Calculated properties

Sr3MgSe2S2 [P4mm], 4/4 superlattice; r2SCAN; formation energy per atom: -2.10 eV/atom
Ca4AgAuN2 [Amm2], 1/1 superlattice; r2SCAN; formation energy per atom: -0.83 eV/atom
MnPd2Pt2Ni3 [P4/nmm], 2/2 superlattice; r2SCAN (remark: doubtful: it includes the strain energy of another functional's geometry); formation energy per atom: -0.20 eV/atom
ordered Sc2ZnSe0.5S0.5 [Amm2], 1/1 superlattice; PBEsol; formation energy per atom: -1.08 eV/atom
ordered Ba0.5Ca0.5Au3Ga [P4mm], 2/2 superlattice; MACE-MPA-0 (machine-learned potential) (remark: doubtful: it relaxed to a cell whose proportions differ from the given one's by over 8%); formation energy per atom: -0.53 eV/atom
Hf3Zr3Ge2N [P-31m], 2/2 superlattice; HSE06; formation energy per atom: -0.52 eV/atom
HfZrCdC [C2/m], 2/2 superlattice; r2SCAN; formation energy per atom: -0.70 eV/atom
ReB [I4_1/amd]; MACE-MPA-0 (machine-learned potential); formation energy per atom: -0.10 eV/atom
ordered ScFeSi0.75Ge0.25 [Pm]; r2SCAN (remark: doubtful: a missing or small moment may come from starting with too little spin, or none); formation energy per atom: -0.50 eV/atom
MnCoPt2 [P4/mmm]; PET-OMat-S (machine-learned potential) (remark: not the ground state); formation energy per atom: -0.25 eV/atom
A15 Mo3Ir; LDA (remark: doubtful: it includes the strain energy of another functional's geometry); formation energy per atom: -0.09 eV/atom
TlInSn2Bi2 [Pm], 1/1 superlattice; HSE06 (remark: doubtful: it includes the strain energy of another functional's geometry); formation energy per atom: 0.11 eV/atom
CsKCAs2 [C2/m], 4/4 superlattice; r2SCAN; formation energy per atom: -0.14 eV/atom
Ni4Si [I4/m]; r2SCAN (remark: doubtful: it includes the strain energy of another functional's geometry); formation energy per atom: -0.30 eV/atom
ordered Hf0.5Zr0.5TiGe [P2_1/m], 2/2 superlattice; r2SCAN; formation energy per atom: -0.78 eV/atom
Ti3Si [Pmmn]; PET-MAD-S 1.6 (machine-learned potential); formation energy per atom: -0.51 eV/atom
VCuIn [P4/nmm]; OFR2 (remark: doubtful: it includes the strain energy of another functional's geometry); formation energy per atom: 0.03 eV/atom
Ni2Cu [P-3m1]; SevenNet-l3i5 (machine-learned potential); formation energy per atom: 0.02 eV/atom
Mg2CoZn3 [R-3m]; PBEsol; formation energy per atom: -0.16 eV/atom
LuAgTe2 [P-3m1]; HSE06; formation energy per atom: -1.04 eV/atom
YPtNiIn [P6_3mc]; HSE06 (remark: doubtful: it includes the strain energy of another functional's geometry); formation energy per atom: -0.82 eV/atom
NbMoWAl [P4/mmm], 1/1 superlattice; PBEsol; formation energy per atom: 0.01 eV/atom
Sr2Li2BiSbTe6 [P-1], 2/2 superlattice; PBEsol; formation energy per atom: -0.84 eV/atom
scheelite-type CaMoO4 [I41/a]; PBEsol; formation energy per atom: -2.59 eV/atom [experiment: formation enthalpy -1541.4 kJ/mol (single crystal, 298 K)]